DFT results

Compound  Symmetry  System  Method  Remark  Result
Si(111), with one H on each top Si atom  -  etch step (*Si)SiI3 + HCl(g) → *SiH + SiI3Cl(g) (HCl breaking the last Si-Si back bond), 1.15 nm² cell  transition-state theory on rev-vdW-DF2//r²SCAN+rVV10  r2SCAN+rVV10 missed its lab check on barriers; a lower path may exist  log₁₀[r(1 Torr, 25 °C)/s⁻¹] for reaction from the gas phase (r per free site) -29.0; log₁₀[r(1 Torr, 250 °C)/s⁻¹] for reaction from the gas phase (r per free site) -15.4; log₁₀[r(1 Torr, 600 °C)/s⁻¹] for reaction from the gas phase (r per free site) -8.0; log₁₀[k(25 °C)/s⁻¹] for reaction from the adsorbed complex -23.7; log₁₀[k(250 °C)/s⁻¹] for reaction from the adsorbed complex -8.6
wurtzite CdS  P63mc  Na on Cd's site  HSE06  this charge state isn't settled  nearest-neighbor Na-S distance (charge state +1) 2.54 Å; off-center displacement of Na (charge state +1) 0.65 Å
amorphous SiO2 with 4.1 OH per 100 Å² of surface  -  reaction O-H* + Ti(NMe2)4 → O-Ti(NMe2)3* + HNMe2 (Ti(NMe2)4 = tetrakis(dimethylamido)titanium), 1.45 nm² cell  r²SCAN+rVV10  an unconfirmed saddle; one patch of a glass that a learned potential made; the saddle may be that of another motion; the slab has a lower form  H–N separation at the saddle point for the bond that forms 1.05 Å; Ti–O separation at the saddle point for the bond that forms 2.54 Å; O–H separation at the saddle point for the bond that breaks 1.60 Å; Ti–N separation at the saddle point for the bond that breaks 2.16 Å; lower limit of the transition-state imaginary frequency 33 cm-1
amorphous InGaZnO4 of low density (5.24 g/cm³)  -  O atom (bonded to 2 Ga and 1 Zn at 1.83 to 1.98 Å), defect-free, quenched sample 7  r2SCAN  such values missed their lab check; a learned potential made the glass  ¹⁷O quadrupole coupling C_Q (eQV_zz/h) 5.63 MHz; quadrupolar asymmetry 0.28
bixbyite Y2O3  -  (V_Y + Ge_Y) complex, in the lowest form on its migration path  PBEsol  a rival form or path lies close; not checked against measurements  lowest principal value of the force dipole tensor at defect charge q = -2, Fermi level at the top of the valence band (positive when it dilates the crystal) -6.5 eV; middle principal elastic dipole moment at charge -2, Fermi level at VBM (sign convention: positive expands the crystal) -3.1 eV; most positive principal value of the elastic dipole tensor for charge state -2, Fermi level pinned at the VBM (positive for an expansive defect) 0.6 eV
Bi monomer on Ir(111)  -  -  RPBE  the same calculation in r2SCAN+rVV10 missed its lab check on metal adatoms  adsorption energy relative to the free atom (negative = bound) -3.646 eV
gaseous Co(allyl)(CO)  -  name: (allyl)(carbonyl)cobalt  ωB97M-V without VV10//ωB97X-D3(BJ)  not checked against measurements  mean static electronic polarisability 12.8 Å³
the reaction Mo(PhEt)2* + O* → Mo(PhEt)* + cyclo[C(CH2CH3)CHCH(O)CHCHCH]* on Mo(111)  -  PhEt: ethylbenzene  harmonic transition-state theory on rev-vdW-DF2  this method missed its lab check on barriers; only an estimate, as no saddle converged  lg(k_f/s⁻¹) at 200 °C, site-normalised, unit coverages 11.8; lg(k_f/s⁻¹) at 300 °C, site-normalised, unit coverages 11.9; lg(k_f/s⁻¹) at 400 °C, site-normalised, unit coverages 12.0; common logarithm of the rate constant of the back reaction in s⁻¹ per site, at 300 °C and unit coverages -8.8
amorphous In-Ga-Zn-O (In:Ga:Zn = 3:1:2)  -  O atom (bonded to 3 In and 1 Ga at 2.16 to 2.24 Å), defect-free, quenched sample 4  r²SCAN with semicore states  such values missed their lab check; a learned potential made the glass  ¹⁷O quadrupole coupling C_Q (eQV_zz/h) 3.95 MHz
Sn4Ir  Ccce, no. 68  r2SCAN structure, axes c < a < b  LAK + Boltzmann transport with a constant mean free path  the same calculation in r2SCAN missed its lab check  apparent carrier density 1/(e·abs(⟨R_H⟩)) at 295 K 1.01 ×10²² cm⁻³; Hall-effect mobility at 295 K per nm of carrier mean free path 2.99 cm²/Vs
amorphous In-Ga oxide (In:Ga = 3:1)  -  O atom (bonded to 4 In; 2.66 Å from the defect) at an O vacancy (charge +2; the missing O was bonded to 3 In; nearest metals In at 2.2 Å, In at 2.3 Å, In at 2.3 Å, In at 3.6 Å and In at 3.6 Å)  HSE06 on r²SCAN geometries  such values missed their lab check; a learned potential made the glass; the sign means little, as η is near 1  ¹⁷O quadrupole coupling C_Q (eQV_zz/h) 2.81 MHz
splitting of the silicon model compound SiH2(SiH3)-SiH3 at the Si-Si bond by H3PO4 in water  -  3 further explicit waters, etchant at 1 mol/L, direct path with no adduct  PBE0-D3(BJ)/SMD//B3LYP-D4  this method missed its lab check  Gibbs energy of activation at 25 °C taken as the largest increase from the reactants or any preceding minimum 132.5 kJ/mol; base-10 logarithm of the per-bond Eyring rate in s⁻¹ at 25 °C and an etchant concentration of 1 mol L⁻¹ -10.4
gas-phase dissociative ionization e⁻ + SiMe2(NMe2) → SiMe2 + NMe2⁺ + 2 e⁻  -  -  CCSD(T)//ωB97X-D3(BJ)  not checked against measurements; a ground state's spin is unsure; the ion is taken intact, though it has a lower isomer  thermochemical onset at 0 K 11.86 eV
wurtzite GaN with Sc on 8.33% of the cation sites  -  (0001) film at +3% biaxial strain, one quasi-random Ga44Sc4N48 cell, single domain  r2SCAN  the same calculation in r2SCAN+rVV10 missed its lab check  d33,eff of a clamped film along the film normal 4.94 pm/V
hydroxylated α-Al2O3(0001), with 15.3 bridging OH per nm²  -  band of the antisymmetric Si-C stretch of CH3 bonded to Si (mixed with the rock of CH3 bonded to Si; 2 modes per cell) at the reacting site after the step O-H* + SiMe3Cl → O-SiMe3* + HCl, 1.4 nm² cell  rev-vdW-DF2  such values missed their lab check in r2SCAN+rVV10; the product may have lower forms  intensity-weighted band centre (harmonic) 652 cm-1
bare (100) facet of NiO  -  reaction Ni(CH3COO)2* + 2 H* (on O) → Ni vacancy holding 2 H + Ni(CH3COO)2(g) at a top Ni atom (originally bonded to 5 O), 1.38 nm² cell  HSE06-D3(BJ)//r²SCAN+rVV10  not checked against measurements; a structure isn't fully relaxed; another spin state is close in energy  etch product desorption energy 3.28 eV
GaAs  F-43m  under a constant hydrostatic pressure of 4 GPa, in tension along [100], other stresses relaxed, stress and strain counted from the hydrostatic state  r2SCAN  -  transverse strain ε_⊥ orthogonal to [010] and the load under an applied tensile strain of 15% -3.8 %; transverse strain ε_⊥ orthogonal to [010] and the load under an applied tensile strain of 17.5% -4.2 %; transverse strain ε_⊥ orthogonal to [010] and the load under an applied tensile strain of 20% -4.6 %; transverse strain ε_⊥ orthogonal to [010] and the load under an applied tensile strain of 22.5% -5.0 %; transverse strain ε_⊥ orthogonal to [010] and the load under an applied tensile strain of 25% -5.4 %; transverse strain ε_⊥ orthogonal to [010] and the load under an applied tensile strain of 27.5% -6.0 %
θ-CuAl2  I4/mcm  Rh on Cu's site  PBEsol  not checked against measurements  relaxation volume ΔV_rel 2.9 Å³; biaxial strain coefficient of the formation energy, (001) plane, tensile strain positive -21 meV/%; dE_f/dε (uniaxial stress ∥ [100], tensile ε > 0) -7 meV/%
the gas-phase reaction Se(CF3)2 → Se(CF3) + CF3  -  -  a collision-limit estimate on r²SCAN-D4//PBE0-D3(BJ)  not checked against measurements  upper-bound log10 k(p→∞) at 200 °C, with k in s⁻¹ -8.1; upper-bound log10 k(p→∞) at 300 °C, with k in s⁻¹ -3.3; upper-bound log10 k(p→∞) at 400 °C, with k in s⁻¹ 0.1
aqueous-phase complex formation equilibrium [Ga(H2O)6]³⁺ + NO3⁻ ⇄ [Ga(NO3)(H2O)5]²⁺ + H2O  -  ligand, in any protonation state: nitrate  ωB97M-V/C-PCM//B3LYP-D4 with no outer waters  the same calculation in ωB97M-V/SMD missed its lab check  log stability constant (log₁₀ K) at 25 °C 7.6
oxidation of the Si–Si bond in the silicon cluster model SiHF2–SiH3 by aqueous peracetic acid  -  3 further explicit waters, etchant at 1 mol/L, multistep oxidation  LC-ωPBE-D3(BJ)/SMD//B3LYP-D4  this method missed its lab check; in ωB97M-V/SMD it lies below a neighboring minimum, so is no barrier from that side  G_rel of the Si–O bond-forming, H-transfer transition state TS1 (25 °C, zero at separated reactants) 28.5 kJ/mol
rutile SnO2  P4_2/mnm, no. 136  (H_i + Zn_Sn) complex, charge -1, atom: O with 1 H at 0.99 Å, 2 Sn at 2.10 to 2.14 Å and 1 Zn at 2.35 Å, 1.0 Å from the defect  HSE06 ΔSCF on r²SCAN geometries  such values missed their lab check  O 1s XPS chemical shift relative to the defect-free host 1.19 eV
AbA/CaC/AbA-stacked 3-layer WSe2  -  sites lettered from the bottom, anions in capitals, doped by two symmetric gates, carriers at 300 K, atoms held fixed  r²SCAN+rVV10  not checked against measurements  fraction of free carriers localised on layer 1 from the bottom at a hole concentration of 0.3×10¹³ cm⁻² 0.22; fraction of free carriers localised on layer 2 from the bottom at a hole concentration of 0.3×10¹³ cm⁻² 0.55; fraction of free carriers localised on layer 3 from the bottom at a hole concentration of 0.3×10¹³ cm⁻² 0.22; layer-resolved carrier fraction (layer 1 from the bottom, n_e = 0.3×10¹³ cm⁻²) 0.23; layer-resolved carrier fraction (layer 2 from the bottom, n_e = 0.3×10¹³ cm⁻²) 0.54; layer-resolved carrier fraction (layer 3 from the bottom, n_e = 0.3×10¹³ cm⁻²) 0.23
F-covered W(110) at a coverage of 7.1 F atoms/nm², starting from the clean surface  -  removal of one surface atom as WF6(g), 0.85 nm² cell  RPBE//r²SCAN+rVV10  not checked against measurements; an upper bound  removal energy at the easiest site found, with any ligands taken from the surface 4.53 eV